First-principles data

compound & case & theory & remark & result \\
\hline
gaseous Ni(dmamp)2 & name: bis(1-dimethylamino-2-methyl-2-propoxo)nickel & G0W0@ωB97X-D3(BJ)//ωB97X-D3(BJ) & not checked against measurements & binding energy of occupied level 25 (counted from the highest, with levels of like energy grouped) 17.9 eV; binding energy of occupied level 26 (counted from the highest, with levels of like energy grouped) 20.0 eV; binding energy of occupied level 27 (counted from the highest, with levels of like energy grouped) 21.9 eV; binding energy of occupied level 28 (counted from the highest, with levels of like energy grouped) 22.5 eV; binding energy of occupied level 29 (counted from the highest, with levels of like energy grouped) 23.0 eV; binding energy of occupied level 30 (counted from the highest, with levels of like energy grouped) 23.9 eV \\
gaseous PtMe(cod) & name: (1,5-cyclooctadiene)(methyl)platinum & G0W0@ωB97X-D3(BJ)//ωB97X-D3(BJ) & not checked against measurements & binding energy of occupied level 25 (counted from the highest, with levels of like energy grouped) 21.8 eV; binding energy of occupied level 26 (counted from the highest, with levels of like energy grouped) 22.5 eV; binding energy of occupied level 27 (counted from the highest, with levels of like energy grouped) 24.7 eV; binding energy of occupied level 28 (counted from the highest, with levels of like energy grouped) 26.3 eV \\
gaseous Mo(CO)4(SMe2) & name: tetracarbonyl(dimethyl sulfide)molybdenum & G0W0@ωB97X-D3(BJ)//ωB97X-D3(BJ) & not checked against measurements & binding energy of occupied level 25 (counted from the highest, with levels of like energy grouped) 34.1 eV \\
gaseous MoCl4(OEt) & name: tetrachloro(ethoxo)molybdenum & G0W0@ωB97X-D3(BJ)//ωB97X-D3(BJ) & not checked against measurements & binding energy of occupied level 25 (counted from the highest, with levels of like energy grouped) 24.4 eV; binding energy of occupied level 26 (counted from the highest, with levels of like energy grouped) 25.0 eV; binding energy of occupied level 27 (counted from the highest, with levels of like energy grouped) 25.0 eV; binding energy of occupied level 28 (counted from the highest, with levels of like energy grouped) 32.1 eV \\